compound; symmetry; case; method; remark; effective mass of electrons [m0]; measured
monoclinic ZnBeSe₂; #8; +1.6% [010] uniaxial strain, lateral dimensions fixed; r²SCAN; -; 0.19; -
stibnite antimony trisulfide; -; (100) plane strained biaxially by +1.5%, remaining dimensions unchanged; r²SCAN+D3(BJ); -; 0.42; -
orthorhombic Ag₂PbGeO₄; #23; -; TPSS; -; 0.71; -
triclinic C₄H₁₂F₄O₂Se₂Sn₂; #2; under uniaxial strain of -1.2% in the [100] direction; PBEsol+D3(BJ); doubtful: the cell may not be fully relaxed; 1.57; -
tetragonal AuSr₂LiO₄; #123; -2% biaxial strain parallel to (001); HSE; -; 0.35; -
monoclinic HfSSe; #12; 1.5 GPa; rev-vdW-DF2; -; 0.46; -
BaVI4; P2/m; -; vdW-DF-cx; -; 1.07; -
triclinic C₁₆H₁₂O₂Se₉; #2; at the lattice parameters of C₁₆H₁₂O₂S₉; PBEsol+D3(BJ); -; 5.28; -
tetragonal PbTiO3; P4mm; -; r²SCAN; doubtful; 0.99; -
β-cristobalite silica; #122; -; GLLB-SC; -; 0.60; SiO2 (amorphous): electron mass 0.5 m_e (film, tunnelling effective mass, thermally grown thin oxide, Fowler-Nordheim tunnelling)
r-boron nitride; -; 4.5 GPa; BEEF-vdW; -; 0.50; -
rhombohedral CB₄Cl₆O; #160; applied [0001]–[112̄0] shear of +1.5%; rVV10; doubtful: two programs disagree under rVV10; 2.14; -
C8H4Cr2Te8P2; Cmce; -; rVV10; doubtful; 0.59; -
Cd4Te2SSe; Cm; -; HSE; -; 0.12; -
MnCN2; P63/mmc; -; r²SCAN; not the ground state; 0.85; -
Ti3Pt2NiSi3; Cm; -; r²SCAN; doubtful; 2.62; -